Calculated properties

- Pr3NS3 in No. 62: r2SCAN C11 74.7 GPa, C12 50.3 GPa, C13 25.7 GPa, C22 139 GPa, C23 48.6 GPa, C33 85.8 GPa
- C9H9Br3 in No. 2: r2SCAN+rVV10 electron band mass 0.59 m0